DFT results

| Formula | Space group | System | Functional | Result |
|---|---|---|---|---|
| NbTaNa2O6 | P4/mmm | +2.25% shear strain between [001] and [100] | PET-OMAD-S (machine-learned potential) | energy relative to the unstrained structure 1.398 meV/atom; shearing stress 1.619 GPa |
| SnPb | R-3m | started as R3m | r2SCAN | E_f 0.16 eV per atom |
| alpha-zinc orthovanadate | - | +2.4% biaxial strain in the (100) plane, other dimensions held | SevenNet-0+D3(BJ) (machine-learned potential) | energy relative to the unstrained structure 11.29 meV/atom; avg. in-plane stress (+ = tension) 6.345 GPa |
| CaGe2 (calcium digermanide) | P-3m1 | - | PBEsol | lowest optical phonon frequency at Γ (imaginary shown as negative) 157.3 cm^-1 |